Computed values

Task: estimate the HISS result for carbon substituting for silicon with added hydrogen close to the interface of SiO2 with the (0001) and (000-1) faces of 4H-SiC (in the 4H-SiC, 1.4 Å away from interface 2 with SiO2, C face (000-1)) (remark: one site in one model; includes a wider rearrangement of the stack; its depth differs with its charge; the same calculation in HSE06 missed its lab check).
Answer: +3/+1 trap level above the valence band edge of 4H-SiC 0.57 eV